With DFT (r2SCAN), we obtain for an AlSr gate electrode on a-HfSiO$_{4}$ (remark: a learned potential made the glass) a work function of the separated electrode of 2.63 eV and an unrelaxed W$_{sep}$ of 2.45 J m⁻².

With r2SCAN+rVV10, we obtain for a film of hexagonal ZnO(10$\bar{1}$0) on cubic CdO(100) an interface separation energy of 1.25 J m⁻², a shortest nearest-neighbor distance across the interface of 2.10 Å and an interface dipole barrier of 1.33 eV.

With r2SCAN+rVV10, we obtain for a film of tetragonal Ti$_{5}$Si$_{4}$(001) on tetragonal MgF$_{2}$(100), fit 2 (remark: this method failed a lab check: work of separation) an interface separation energy of 0.983 J m⁻².

With r2SCAN+rVV10 with HSE06 band edges, we obtain for a cubic Cu(111) contact to orthorhombic BiF$_{3}$(010) (remark: this method failed a lab check: a barrier's change between two metals on one substrate) a p-type Schottky barrier height of 4.21 eV.

Calculations on the HfO$_{2}$(100) [Pca2$_{1}$]/tetragonal ZnP$_{2}$(001) heterojunction with r2SCAN+rVV10 with HSE06 band edges yield an E$_{v}$(HfO$_{2}$) - E$_{v}$(ZnP$_{2}$) of -3.14 eV and an E$_{c}$(HfO$_{2}$) - E$_{c}$(ZnP$_{2}$) of 0.772 eV.

With r2SCAN+rVV10, we obtain for Fm-3m Na2S(111) on Fd-3m Si(111) a shortest nearest-neighbor distance across the interface of 2.24 Å.

With r2SCAN+rVV10, we obtain for a film of orthorhombic SrNbO$_{3}$(010) on tetragonal InBi(001) an interface separation energy of 1.03 J m⁻², a shortest nearest-neighbor distance across the interface of 3.11 Å and a contact potential difference of -1.91 eV.

Calculations on the cubic KMgF$_{3}$(110)/orthorhombic Sr$_{2}$Nb$_{2}$O$_{7}$(010) heterojunction with r2SCAN+rVV10 with HSE06 band edges yield an E$_{v}$(KMgF$_{3}$) - E$_{v}$(Sr$_{2}$Nb$_{2}$O$_{7}$) of -3.07 eV and an E$_{c}$(KMgF$_{3}$) - E$_{c}$(Sr$_{2}$Nb$_{2}$O$_{7}$) of 2.67 eV.

Calculations on CaHf$_{3}$N$_{4}$ (R$\bar{3}$m, #166) with DFT (r2SCAN) yield a calculated bandgap energy of 0.0 eV.

With r2SCAN+rVV10, we obtain for the La(001)/YF$_{3}$(001) (β-YF3 structure) interface a metal–substrate distance of 1.99 Å.

Calculations on a film of cubic KBr(110) on SnSe(100) [Pnma] with r2SCAN+rVV10 yield an interface separation energy of 0.282 J m⁻², a shortest nearest-neighbor distance across the interface of 3.35 Å and an interface dipole barrier of -0.423 eV.

With r2SCAN+rVV10, we obtain for a film of hexagonal WC(10$\bar{1}$0) on cubic TiC(100) an interface separation energy of 3.22 J m⁻², a shortest nearest-neighbor distance across the interface of 1.51 Å and a contact potential difference of 0.836 eV.

Calculations on Ru on BeTe(110) with DFT (r2SCAN) yield an interfacial energy σ of 1.76 J m⁻².

Calculations on Mg(BF$_{4}$)$_{2}$ (magnesium fluoroborate) (P4/nnc, #126) with DFT (r2SCAN) yield a modulus of rigidity (G) of 18 GPa and a tensile modulus of 47 GPa.

With r2SCAN with HSE06's edges, we obtain for La$_{2}$ZrO$_{5}$ (Pnma, #62) an electron SBH on Al(001) (r2SCAN, HSE06-corrected band edges) of 0.95 eV and a p-type Schottky barrier height with Al(001) (r2SCAN with HSE06 band edges) of 4.26 eV.

With r2SCAN+rVV10, we obtain for a film of cubic SrO(100) on rhombohedral B(10$\bar{1}$1) a shortest nearest-neighbor distance across the interface of 1.46 Å and an interface dipole barrier of -4.70 eV.

Calculations on the tetragonal MgF$_{2}$(110)/cubic BaO(100) heterojunction with r2SCAN+rVV10 with HSE06 band edges yield an E$_{v}$(MgF$_{2}$) - E$_{v}$(BaO) of -5.62 eV and an E$_{c}$(MgF$_{2}$) - E$_{c}$(BaO) of 0.787 eV.

With DFT (r2SCAN), we obtain for InAlO$_{2}$ (R$\bar{3}$m, #166) a V/N of 12 Å³/atom.

With r2SCAN+rVV10, we obtain for a film of cubic Pt(110) on cubic Bi$_{2}$Sn$_{2}$O$_{7}$(110) (remark: this method failed a lab check: work of separation) an interface separation energy of 1.05 J m⁻².

Calculations on a film of tetragonal IrO$_{2}$(110) on tetragonal CaO$_{2}$(001) with r2SCAN+rVV10 yield a shortest nearest-neighbor distance across the interface of 2.35 Å and an interface dipole barrier of 0.670 eV.

Calculations on R-3m PtCoO2(0001) on Im-3m Li(111), fit 2 with r2SCAN+rVV10 yield an interface separation energy of 5.29 J m⁻², a shortest nearest-neighbor distance across the interface of 1.93 Å and a contact potential difference of 4.97 eV.

With r2SCAN+rVV10, we obtain for a film of hexagonal NbN(10$\bar{1}$2) on tetragonal Ni$_{3}$P(110) an interface separation energy of 3.72 J m⁻², a shortest nearest-neighbor distance across the interface of 2.14 Å and a contact potential difference of -0.848 eV.

With r2SCAN+rVV10, we obtain for a film of cubic PrCd(110) on cubic KF(100), fit 2 (remark: this method failed a lab check: work of separation) an interface separation energy of 0.507 J m⁻².

With r2SCAN+rVV10, we obtain for Fm-3m CaS(100) on P-43m Cu3TaSe4(100) a shortest nearest-neighbor distance across the interface of 2.19 Å.

With r2SCAN+rVV10, we obtain for a film of cubic K$_{2}$Te(111) on trigonal MgBe$_{2}$N$_{2}$(0001) an interface separation energy of 0.290 J m⁻², a shortest nearest-neighbor distance across the interface of 3.08 Å and an interface dipole barrier of -0.876 eV.

With r2SCAN+rVV10, we obtain for I4/mcm V5Si3(101) on P63mc AlN(10-10) (remark: this method failed a lab check: work of separation) an interface separation energy of 2.82 J m⁻².

Calculations on a film of cubic Cs$_{2}$ZrCl$_{6}$(100) on cubic Cs$_{2}$TeCl$_{6}$(100), fit 3 with r2SCAN+rVV10 yield an interface separation energy of 0.545 J m⁻², a shortest nearest-neighbor distance across the interface of 3.67 Å and an interface dipole barrier of -0.125 eV.

With HSE06 with r2SCAN's spin-orbit shift, we obtain for a PtSeTe/MoSe$_{2}$ van der Waals heterostructure a calculated band gap E$_{g}$ of MoSe$_{2}$ of 1.79 eV and a calculated band gap E$_{g}$ of PtSeTe of 1.13 eV.

Calculations on the cubic CdS(110)/orthorhombic Si$_{2}$CN$_{4}$(100) heterojunction with r2SCAN+rVV10 with HSE06 band edges yield an E$_{v}$(CdS) - E$_{v}$(Si$_{2}$CN$_{4}$) of 0.729 eV and an E$_{c}$(CdS) - E$_{c}$(Si$_{2}$CN$_{4}$) of -2.93 eV.

With DFT (r2SCAN), we obtain for Ca$_{4}$SbTe$_{3}$ (Pm$\bar{3}$m, #221) a formation enthalpy of -1.6 eV per atom.

With r2SCAN+rVV10 with HSE06 band edges, we obtain for the cubic SrCl$_{2}$(111)/rhombohedral MoS$_{2}$(0001) heterojunction an E$_{v}$(SrCl$_{2}$) - E$_{v}$(MoS$_{2}$) of -2.42 eV and an E$_{c}$(SrCl$_{2}$) - E$_{c}$(MoS$_{2}$) of 2.82 eV.

Calculations on a film of cubic RbF(100) on orthorhombic Sc$_{2}$Se$_{3}$(001) with r2SCAN+rVV10 yield an interface separation energy of 0.653 J m⁻², a shortest nearest-neighbor distance across the interface of 1.93 Å and an interface dipole barrier of -2.72 eV.